Computed values

Compound	Symmetry	Functional	Total magnetic moment per atom [μB/atom]
Co2GaB	P-3m1	r2SCAN	0.0